Computed values

crystal, space group, case, method, remark, result, measured
ZnGaInO4, "R3m, rhombohedral", "neutral missing O atom (next to 3 Ga), 28-atom cell", PBEsol, -, average nearest-neighbor outward relaxation at the defect site -0.098 Å; maximum change in position of a host atom 0.112 Å, -
Cd2Hg3Se2Te3, Cm, -, PBE, -, heat of formation -0.32 eV per atom, -
Si-I, -, -, HSEsol, -, calculated bandgap 1.10 eV, "band gap = 1.12 eV (adamantine, 300 K)"
TiZrSr2O6, "Fm-3m, cubic", -, PBE, -, mean electronic dielectric constant ε_∞ 5.306; directionally averaged long-wavelength refractive index 2.304; linear birefringence (e-ray index minus o-ray index) 0.000, -
CuTi, "P4/mmm, tetragonal", "(110) surface plane, 5.6 Å film", PBE, -, density of states within about 0.2 eV of the Fermi energy 1.408 states/eV per atom, -
WTa, "Cmmm, orthorhombic", "(010) surface plane, 9.2 Å film", WC, doubtful: it includes the strain energy of another functional's geometry, surface energy 2.95 J/m2, -
InAl5As5P, "Cm, monoclinic", -, revPBE+D3(BJ), doubtful: it includes the strain energy of another functional's geometry, heat of formation -0.34 eV per atom, -
CoLiO2, "P4/mmm, tetragonal", "(110) surface plane, 8.3 Å film", PBE, -, work function 4.66 eV, CoLiO2 (R-3m): work function = 4.36 eV (p-type)
AlGaScN3, "P3m1, trigonal", "(11-20) surface plane, 9.7 Å film", HSE03, -, electron affinity χ 2.26 eV, -
SnCu2Ag, "Pmn21, orthorhombic", "(100) surface plane, 6.7 Å film", PBE, doubtful: it includes the strain energy of another functional's geometry, surface energy 0.60 J/m2, -
GaLiCs2Cl6, "R-3m, rhombohedral", -, PBE+D3(BJ), doubtful: it includes the strain energy of another functional's geometry, heat of formation -1.81 eV per atom, -
L10 FeNi, "P4/mmm, tetragonal", "(110) surface plane, 5.2 Å film", PBEsol, -, mean distance to the closest neighbouring atom 2.442 Å; film thickness t from the outermost nuclear positions 3.457 Å; minimum interatomic distance 2.431 Å, -